First-principles data

transition-state theory on rev-vdW-DF2//r2SCAN+rVV10 gives the reaction nPrCOOH → C4H7O2* + H* (by O-H scission, opening one of the surface's Si-O bonds; nPrCOOH = butanoic acid) on a-SiO2 (4.1 OH/nm²) (cell footprint 1.45 nm², gas pressure set to 10 Pa) (remark: this method missed its lab check on sticking probabilities; one patch of a glass that a learned potential made; the slab has a lower form; with estimated vibrations) a log10 k_fwd (k_fwd in s⁻¹, adsorbed reactant) at 250 °C of 0.0. transition-state theory on optB88-vdW//r2SCAN+rVV10 gives the reaction MoOF4 → MoOF3* + F* (opening one of the surface's Si-N bonds) on a-Si3N4 with 4.3 NH2/nm² and 4.3 NH/nm² (cell footprint 1.16 nm², gas pressure set to 10 Pa) (remark: r2SCAN+rVV10 missed its lab check on sticking probabilities; an electron probably moves on adsorption; its edge-sharing tetrahedra may be unusually reactive; one patch of a glass that a learned potential made; the slab has a lower form) a log10 k_fwd (k_fwd in s⁻¹, adsorbed reactant) at 250 °C of 6.0.